Simulation summary

Within DFT (r2SCAN), Ba2LuPO6 (Fm-3m) (+1.6% biaxial strain in the (001) plane, other dimensions held) is found to have a computed minimum direct energy gap of 4.819 eV.
Within vdW-DF-C09, BaMg$_{2}$As$_{2}$ (I4/mmm, #139) (using the BaMg$_{2}$P$_{2}$ cell parameters) is found to have a computed minimum direct energy gap of 0.968 eV.
marcasite FeS2 (Pnnm) (+1.5% biaxial strain in the (001) plane, other dimensions held) was studied in HSEsol, where its computed minimum direct energy gap equals 2.949 eV.
KIrS$_{2}$ (R3m, #160) (+3% uniaxial strain parallel to [0001]) was studied in evGW@r2SCAN, where its computed minimum direct energy gap equals 2.389 eV.
Within hybrid DFT (HSE06), MgZn$_{3}$S$_{3}$Se (Amm2, #38) is found to have a computed minimum direct energy gap of 3.092 eV.
Mg2TiO4 (P-3m1) was studied in DFT (PBEsol), where its computed minimum direct energy gap equals 4.415 eV.
Within WC, LaBi$_{4}$AgS$_{8}$ (R3m, #160) (using the LaIn$_{4}$AgS$_{8}$ cell parameters) is found to have a computed minimum direct energy gap of 1.407 eV.
Within r2SCAN+D3(BJ), WMo$_{2}$S$_{5}$Te (Cm, #8) is found to have a computed minimum direct energy gap of 1.602 eV.
Na$_{2}$Rb$_{2}$SSe (P4mm, #99) was studied in DFT (LDA), where its computed minimum direct energy gap equals 1.271 eV.
Within DSH, KLiSeO$_{4}$ (F-43m, #216) is found to have a computed minimum direct energy gap of 9.139 eV.
Within DFT (PBEsol), Rb$_{3}$CdH$_{5}$ (I4/mcm, #140) is found to have a computed minimum direct energy gap of 3.032 eV.
Within r2SCAN0, NaAu3ZrTe4 (P-43m) is found to have a computed minimum direct energy gap of 2.452 eV.
CdInGaSe$_{2}$Te$_{2}$ (C2, #5) (2 GPa) was studied in DFT (r2SCAN), where its computed minimum direct energy gap equals 1.506 eV.
Lu$_{2}$Ge$_{2}$O$_{7}$ (C2/m, #12) was studied in DFT (r2SCAN), where its computed minimum direct energy gap equals 4.515 eV.
Cu$_{2}$SnTe$_{3}$ (Imm2, #44) ((001)-plane biaxial strain: -0.8%) was studied in HSE12s (remark: doubtful), where its computed minimum direct energy gap equals 0.419 eV.
Ca$_{4}$NPTe (Cmcm, #63) (using the Ca$_{4}$NAsTe cell parameters) was studied in DFT (PBEsol), where its computed minimum direct energy gap equals 0.987 eV.